First-principles data

According to harmonic transition-state theory on optB88-vdW//rev-vdW-DF2, WCl* + * → W* + Cl* on W(110), with * a surface site (remark: the same calculation in rev-vdW-DF2 missed its lab check on barriers) has a log10 of the forward rate constant in s⁻¹ (200 °C) of 7.3, a log10 of the forward rate constant in s⁻¹ (300 °C) of 8.2, a log10 of the forward rate constant in s⁻¹ (400 °C) of 8.8 and a log10 of the backward rate constant in s⁻¹ (300 °C, per site at unit coverages) of 9.0.
According to harmonic transition-state theory on RPBE//rev-vdW-DF2, the conversion of C6H6* and O* to OH* and cyclic CCHCHCHCHCH* on molybdenum (321) has a log10 of the forward rate constant in s⁻¹ (200 °C, per site at unit coverages) of 1.5, a log10 of the forward rate constant in s⁻¹ (300 °C, per site at unit coverages) of 3.6, a log10 of the forward rate constant in s⁻¹ (400 °C, per site at unit coverages) of 5.0 and a log10 of the backward rate constant in s⁻¹ (300 °C, per site at unit coverages) of 8.7.
At the harmonic transition-state theory on optB88-vdW//rev-vdW-DF2 level, NH* + O* → OH* + N* on RhAl (110), mixed Al–Rh terminated surface (remark: the same calculation in rev-vdW-DF2 missed its lab check on barriers) shows a log10 of the forward rate constant in s⁻¹ (200 °C, per site at unit coverages) of -8.9, a log10 of the forward rate constant in s⁻¹ (300 °C, per site at unit coverages) of -5.1, a log10 of the forward rate constant in s⁻¹ (400 °C, per site at unit coverages) of -2.5 and a log10 of the backward rate constant in s⁻¹ (300 °C, per site at unit coverages) of 3.7.
At the harmonic transition-state theory on r²SCAN+rVV10//rev-vdW-DF2 level, the reaction RuCp2* → Ru(cyclo[CCHCHCHCH])(Cp)* + H* on Ru(0001) precovered with 5.0 O per nm² (slab area 1.59 × 10⁻¹⁴ cm² per cell) (remark: the same calculation in rev-vdW-DF2 missed its lab check on clean surfaces' barriers; may be too fast, as any rise to the separated fragments isn't counted) shows a log10 of the forward rate constant in s⁻¹ (200 °C) of 10.7, a log10 of the forward rate constant in s⁻¹ (300 °C) of 11.0 and a log10 of the forward rate constant in s⁻¹ (400 °C) of 11.3.
At the harmonic transition-state theory on rev-vdW-DF2 level, the reaction SiO* → O* + Si* on Si-terminated hexagonal MoSi2(10-11) (remark: this method missed its lab check on barriers) shows a log10 of the forward rate constant in s⁻¹ (200 °C) of 7.8, a log10 of the forward rate constant in s⁻¹ (300 °C) of 8.7, a log10 of the forward rate constant in s⁻¹ (400 °C) of 9.3, a log10 of the backward rate constant in s⁻¹ (300 °C, per site at unit coverages) of 6.9 and a log10 of the reaction probability per collision from the gas (300 °C) of 0.0.
At the harmonic transition-state theory on optB88-vdW//rev-vdW-DF2 level, CH3CH2OH* → CH2CH2OH* + H* on Ir(111) (remark: the same calculation in rev-vdW-DF2 missed its lab check on barriers) shows a log10 of the forward rate constant in s⁻¹ (200 °C) of 5.1, a log10 of the forward rate constant in s⁻¹ (300 °C) of 6.3, a log10 of the forward rate constant in s⁻¹ (400 °C) of 7.1, a log10 of the backward rate constant in s⁻¹ (300 °C, per site at unit coverages) of 5.3 and a log10 of the reaction probability per collision from the gas (300 °C) of -3.5.
According to harmonic transition-state theory on optB88-vdW//rev-vdW-DF2, the reaction Ni(dmap)* → Ni(CH3N(CH3)CH2C(CH3)O)* + H* on Ni(111) (dmap: 1-dimethylamino-2-propoxide) (remark: the same calculation in rev-vdW-DF2 missed its lab check on barriers) has a log10 of the forward rate constant in s⁻¹ (200 °C) of 5.3, a log10 of the forward rate constant in s⁻¹ (300 °C) of 6.8, a log10 of the forward rate constant in s⁻¹ (400 °C) of 7.8 and a log10 of the backward rate constant in s⁻¹ (300 °C, per site at unit coverages) of 5.9.
According to harmonic transition-state theory on r²SCAN+rVV10//rev-vdW-DF2, the reaction CO* → C* + O* on Ni-terminated δ-Ni2Si(100) (axes b < a < c) (remark: the same calculation in rev-vdW-DF2 missed its lab check on barriers; the surface itself rearranges; a much lower path may exist) has a log10 of the forward rate constant in s⁻¹ (200 °C) of -12.7, a log10 of the forward rate constant in s⁻¹ (300 °C) of -8.5, a log10 of the forward rate constant in s⁻¹ (400 °C) of -5.5, a log10 of the backward rate constant in s⁻¹ (300 °C, per site at unit coverages) of 2.4 and a log10 of the reaction probability per collision from the gas (300 °C) of -6.9.
According to harmonic transition-state theory on rev-vdW-DF2, the reaction AlH2(N(CH3)3)* → AlH2* + N(CH3)3* on Al-terminated θ-CuAl2(001) (remark: this method missed its lab check on barriers) has a log10 of the forward rate constant in s⁻¹ (200 °C) of 5.6, a log10 of the forward rate constant in s⁻¹ (300 °C) of 7.0, a log10 of the forward rate constant in s⁻¹ (400 °C) of 8.0 and a log10 of the backward rate constant in s⁻¹ (300 °C, per site at unit coverages) of 7.5.
At the harmonic transition-state theory on RPBE//rev-vdW-DF2 level, *Ru(C2H4)Cl(CO)3 → *RuCl(CO)3 + *C2H4 on the Al-terminated (100) facet of RuAl (remark: further bonds break past the saddle) shows a log10 of the forward rate constant in s⁻¹ (200 °C) of 9.2, a log10 of the forward rate constant in s⁻¹ (300 °C) of 10.1, a log10 of the forward rate constant in s⁻¹ (400 °C) of 10.7 and a log10 of the backward rate constant in s⁻¹ (300 °C, per site at unit coverages) of 2.2.
At the harmonic transition-state theory on optB88-vdW//rev-vdW-DF2 level, the reaction CH2CHCH2* → CH2CHCH* + H* on Si-terminated MnP-type RhSi(011) (axes b < a < c) (remark: the same calculation in rev-vdW-DF2 missed its lab check on barriers) shows a log10 of the forward rate constant in s⁻¹ (200 °C) of 3.4, a log10 of the forward rate constant in s⁻¹ (300 °C) of 5.0, a log10 of the forward rate constant in s⁻¹ (400 °C) of 6.2 and a log10 of the backward rate constant in s⁻¹ (300 °C, per site at unit coverages) of 5.8.
According to harmonic transition-state theory on r²SCAN+rVV10//rev-vdW-DF2, the reaction Ir(CH2CHCH2)3* → Ir(CH2CHCH2)2(CH2CHCH)* + H* on Al/Ir-terminated IrAl(110) precovered with 2.8 CH2CHCH2 per nm² (1.79 nm² cell) (remark: the same calculation in rev-vdW-DF2 missed its lab check on clean surfaces' barriers; may be too fast, as any rise to the separated fragments isn't counted) has a log10 of the forward rate constant in s⁻¹ (200 °C) of 10.4, a log10 of the forward rate constant in s⁻¹ (300 °C) of 10.7, a log10 of the forward rate constant in s⁻¹ (400 °C) of 10.9 and a log10 of the reaction probability per collision from the gas (300 °C, if the layer doesn't block it) of -0.8.
According to harmonic transition-state theory on rev-vdW-DF2, the step in which adsorbed TaF5 and adsorbed AlCl2 react to give adsorbed TaF4 and adsorbed AlCl2F on Al-terminated Al3Ta(110) (remark: this method missed its lab check on barriers) has a log10 of the forward rate constant in s⁻¹ (200 °C, per site at unit coverages) of 11.9, a log10 of the forward rate constant in s⁻¹ (300 °C, per site at unit coverages) of 12.0, a log10 of the forward rate constant in s⁻¹ (400 °C, per site at unit coverages) of 12.1 and a log10 of the backward rate constant in s⁻¹ (300 °C, per site at unit coverages) of 4.3.
At the harmonic transition-state theory on RPBE//rev-vdW-DF2 level, the surface reaction CHCHCH_ads → CHCHC_ads + H_ads on TiN(100), N/Ti termination shows a log10 of the forward rate constant in s⁻¹ (200 °C) of -2.6, a log10 of the forward rate constant in s⁻¹ (300 °C) of 0.0, a log10 of the forward rate constant in s⁻¹ (400 °C) of 1.9 and a log10 of the backward rate constant in s⁻¹ (300 °C, per site at unit coverages) of 8.0.
At the harmonic transition-state theory on RPBE//rev-vdW-DF2 level, cleavage of hydrogen from surface-bound CHCHNH2, with CHCHNH and H both staying adsorbed, on NiSi2(111) terminated by silicon shows a log10 of the forward rate constant in s⁻¹ (200 °C) of 3.5, a log10 of the forward rate constant in s⁻¹ (300 °C) of 4.9, a log10 of the forward rate constant in s⁻¹ (400 °C) of 5.9 and a log10 of the backward rate constant in s⁻¹ (300 °C, per site at unit coverages) of 2.3.
According to harmonic transition-state theory on r²SCAN+rVV10//rev-vdW-DF2, NH3* dissociation into NH2* + H* on the Rh(111) surface at an acac coverage of 1.3 nm⁻² (1.57 nm² cell, acac: acetylacetonate) (remark: the same calculation in rev-vdW-DF2 missed its lab check on clean surfaces' barriers; the slab's lower magnetic state isn't used) has a log10 of the forward rate constant in s⁻¹ (200 °C) of -0.2, a log10 of the forward rate constant in s⁻¹ (300 °C) of 2.1, a log10 of the forward rate constant in s⁻¹ (400 °C) of 3.8 and a log10 of the backward rate constant in s⁻¹ (300 °C, per site at unit coverages) of 3.1.
At the harmonic transition-state theory on RPBE//rev-vdW-DF2 level, the reaction SiH4* + I* → SiH3* + HI* on Si-terminated NbSi2(10-12) (remark: a lower path, on which other bonds change too, may exist) shows a log10 of the forward rate constant in s⁻¹ (200 °C, per site at unit coverages) of -2.0, a log10 of the forward rate constant in s⁻¹ (300 °C, per site at unit coverages) of 0.8, a log10 of the forward rate constant in s⁻¹ (400 °C, per site at unit coverages) of 2.7 and a log10 of the backward rate constant in s⁻¹ (300 °C, per site at unit coverages) of 9.7.
At the harmonic transition-state theory on RPBE//rev-vdW-DF2 level, NiI_ad → Ni_ad + I_ad on NiAl (110) (Al/Ni termination) shows a log10 of the forward rate constant in s⁻¹ (200 °C) of 7.7, a log10 of the forward rate constant in s⁻¹ (300 °C) of 8.5, a log10 of the forward rate constant in s⁻¹ (400 °C) of 9.1 and a log10 of the backward rate constant in s⁻¹ (300 °C, per site at unit coverages) of 10.6.
At the harmonic transition-state theory on r²SCAN+rVV10//rev-vdW-DF2 level, the reaction Mo(CH3NCH2)* → Mo* + CH3NCH2* on Mo/N-terminated β-Mo2N(001) (remark: the same calculation in rev-vdW-DF2 missed its lab check on barriers; the barrier may be too low, as DFT didn't follow the whole path) shows a log10 of the forward rate constant in s⁻¹ (200 °C) of 4.7, a log10 of the forward rate constant in s⁻¹ (300 °C) of 6.3, a log10 of the forward rate constant in s⁻¹ (400 °C) of 7.4 and a log10 of the backward rate constant in s⁻¹ (300 °C, per site at unit coverages) of 7.6.
According to harmonic transition-state theory on rev-vdW-DF2, cleavage of hydrogen from surface-bound TiHCl3, with TiCl3 and H both staying adsorbed, on Al3Ti(110) terminated by aluminum (remark: this method missed its lab check on barriers) has a log10 of the forward rate constant in s⁻¹ (200 °C) of 6.2, a log10 of the forward rate constant in s⁻¹ (300 °C) of 7.6, a log10 of the forward rate constant in s⁻¹ (400 °C) of 8.5 and a log10 of the backward rate constant in s⁻¹ (300 °C, per site at unit coverages) of 10.3.
At the harmonic transition-state theory on optB88-vdW//rev-vdW-DF2 level, the reaction Co(iPr-dad)2* → Co(iPr-dad)* + iPr-dad* on Si-terminated CoSi2(111) (iPr-dad: 1,4-diisopropyl-1,4-diazabutadiene) (remark: the same calculation in rev-vdW-DF2 missed its lab check on barriers; DFT didn't follow the whole path) shows a log10 of the forward rate constant in s⁻¹ (200 °C) of 7.8, a log10 of the forward rate constant in s⁻¹ (300 °C) of 8.8, a log10 of the forward rate constant in s⁻¹ (400 °C) of 9.6, a log10 of the backward rate constant in s⁻¹ (300 °C, per site at unit coverages) of -15.3 and a log10 of the reaction probability per collision from the gas (300 °C) of 0.0.
According to harmonic transition-state theory on RPBE//rev-vdW-DF2, the surface reaction Al(CH3)2BrCl_ads → Al(CH3)2Cl_ads + Br_ads on Al3Sc(111), Al/Sc termination has a log10 of the forward rate constant in s⁻¹ (200 °C) of 10.8, a log10 of the forward rate constant in s⁻¹ (300 °C) of 11.1, a log10 of the forward rate constant in s⁻¹ (400 °C) of 11.3 and a log10 of the backward rate constant in s⁻¹ (300 °C, per site at unit coverages) of 8.6.
At the harmonic transition-state theory on optB88-vdW//rev-vdW-DF2 level, SiFN(CH3)2_ads → SiN(CH3)2_ads + F_ads on silicon-terminated tetragonal WSi2(112) (remark: the same calculation in rev-vdW-DF2 missed its lab check on barriers) shows a log10 of the forward rate constant in s⁻¹ (200 °C) of 5.3, a log10 of the forward rate constant in s⁻¹ (300 °C) of 6.8, a log10 of the forward rate constant in s⁻¹ (400 °C) of 7.8 and a log10 of the backward rate constant in s⁻¹ (300 °C, per site at unit coverages) of 4.5.
At the harmonic transition-state theory on r²SCAN+rVV10//rev-vdW-DF2 level, the reaction SiHN(CH3)2* → SiN(CH3)2* + H* on Ru/Si-terminated CsCl-type RuSi(110) (remark: the same calculation in rev-vdW-DF2 missed its lab check on barriers) shows a log10 of the forward rate constant in s⁻¹ (200 °C) of 11.7, a log10 of the forward rate constant in s⁻¹ (300 °C) of 12.3, a log10 of the forward rate constant in s⁻¹ (400 °C) of 12.7 and a log10 of the backward rate constant in s⁻¹ (300 °C, per site at unit coverages) of 9.9.